DFT results

compound & symmetry & system & functional & computed VBM–CBM gap [eV] \\
\hline
PtHfSi & F$\bar{4}$3m & -2% uniaxial deformation along [001] & PBEsol & 1.2 \\
ordered RbBr$_{0.75}$I$_{0.25}$ & Cmmm & - & evGW@r2SCAN & 7.2 \\